Computed values

We ran HSE06 ΔSCF on r2SCAN+rVV10 geometries on a C atom (in C4H10AlO; bonded to 3 H and Al) of the adsorbed product of the step O-H* + AlMe2(OiPr) → O-AlMe(OiPr)* + CH4 on hydroxylated α-Al2O3(0001) surface with 15.3 bridging OH groups per nm² (surface concentration Γ = 0.73 nm⁻²) (remark: not checked against measurements; the product may have lower forms) and found that its C 1s core-electron binding energy shift (ΔCEBE) relative to C attached to 3 H and Al in an isolated (CH3)2AlOCH(CH3)2 molecule is -2.11 eV.
We ran r2SCAN+rVV10//rev-vdW-DF2 on the reaction SiBr* + H* → HBr* + Si* on Si-terminated TiSi(210) (axes b < c < a) (remark: not checked against measurements) and found that its ΔE_rxn (species adsorbed separately) is 0.98 eV.
We ran r2SCAN on r2SCAN+rVV10 geometries on a surface Rh atom (bonded to 9 Rh, and to Si of the adsorbate; 0.1 Å above the adsorbate-free surface's top heavy atom; one of 2 alike) beside intact adsorbed SiCl2 on uncovered (111) face of rhodium (surface concentration Γ = 1.01 nm⁻²) (remark: at best metastable, as a reacted form is lower) and found that its Bader atomic charge q(Rh) in the electronic ground state is -0.41 e and its final-state partial charge on Rh from Bader analysis, including the charge of the core hole is -0.45 e.
When (diisopropylamino)silane adsorbed on methylated a-SiO2 representing SiOCH, with surface densities of 2.8 nm⁻² for Si-CH3 and 1.4 nm⁻² for OH (A = 1.45 nm² per cell) is calculated with r2SCAN+rVV10 (remark: one patch of a glass that a learned potential made; the slab may have a lower form), the d_min(N_molecule–H_surface) is 1.81 Å and the Bader charge of the adsorbate is 0.07 e.